r²SCAN gives the point defect N_C (site 2 of 7) in C₇Si₆Ta (space group R3m, rhombohedral) (14.3% N) a lattice constant a of 3.087 Å, a lattice constant c of 54.33 Å, a mean distance from the doped site to its 3 nearest neighbours of 1.823 Å and a change in volume per atom of -1.954 %.
HSE predicts that Co₂Sc₃Zn₃ (space group P-62m, hexagonal) has a density of states within about 0.4 eV of the Fermi level of 0.626 states/eV per atom.
r²SCAN predicts that Ca₃In₄N₄Zn (space group I4mm, tetragonal) has a density of 5.497 g/cm³, a mean distance to the nearest neighbour of 2.133 Å, a lattice constant a of 5.065 Å, a lattice constant c of 16.51 Å, a mean distance from Ca to its 5 nearest neighbours of 2.499 Å and a mean distance from Zn to its 5 nearest neighbours of 2.466 Å.
PBEsol+DMFT predicts that the (100) surface of Rh8Co (space group I4/mmm) (8.0 Å film) (remark: not the ground state) has a largest lasting moment of a d shell in the paramagnet of 1.069 μB, a largest instantaneous moment of a d shell of 1.779 μB and a mass enhancement of the quasiparticles of 1.550.
GGA-PBEsol gives the point defect Al_Si in CSc₃Si (space group Pm-3m, cubic) (1 in 7) a density of states within about 0.4 eV of the Fermi level of 0.406 states/eV per atom.
MACE-MPA-0 (machine-learned potential) predicts that the point defect Re_Mo (14-fold site) in Mo₃Ta₂ (space group I4/mmm, tetragonal) (1 in 15) has a substitution energy of -0.2 eV.
r²SCAN gives MgCdZnS3 (space group P63mc) a mean electron effective mass of 0.20 electron masses.
r²SCAN gives the point defect Cl_O (5-fold site) in lithium sodium carbonate (space group P-62m, hexagonal) (1 in 18) a calculated widest gap near the Fermi level of 2.239 eV and a calculated gap between filled and empty levels of 2.239 eV.
HSE predicts that a (11-20) thin film of Br₆CrMgRb (about 10 Å thick, with Cl for the outermost Br) has an ionization potential of 7.5 eV.
BLYP gives the neutral point defect S_Sb (site 3 of 4) in a sheet of SSb₄Te₅ (20-atom cell, from the pure elements) (remark: doubtful: it includes the strain energy of another functional's geometry) a formation energy of 1.1 eV.
r2SCAN+rVV10 gives MnPbSc (space group P4/nmm, tetragonal) a net magnetic moment of 1.3 μB per atom.
HSE gives Fe₃MnSi₄ (space group R3, rhombohedral) a density of states within about 0.4 eV of the Fermi level of 0.186 states/eV per atom, a spin polarisation near the Fermi level of 28.48 % and a largest spin moment on one atom of 3.268 μB.
HSE predicts that Al₃Ga₃Mn₂ (space group C222, orthorhombic) has a calculated band gap of 0.0 eV.
GGA-PBEsol predicts that Ba₂Cd₆N₆Sr (space group P-31m, trigonal) has an energy of mixing from SrCd2N2 and BaCd2N2 in the P-3m1 structure of 7.178 meV/atom.
GGA-PBEsol gives Heusler Cu₂GaSc a calculated band gap of 0.0 eV.
GGA-PBEsol gives the point defect Mn_Sn in Fe₃Sn (space group P6₃/mmc, hexagonal) (1 in 6) a density of states within about 0.4 eV of the Fermi level of 0.907 states/eV per atom, a spin polarisation near the Fermi level of -23.53 %, a net spin moment of the cell of 42.73 μB and a largest spin moment on one atom of 3.279 μB.